When Ca2Ni6CuAg3 (space group Imm2) is calculated with DFT (r2SCAN), the average distance d_avg from Ag to the 6 nearest atoms is 2.584 Å. When Ag2Cs3I (space group C2/c) is calculated with hybrid DFT (HSE06), the average distance d_avg from Ag to the 6 nearest atoms is 3.923 Å.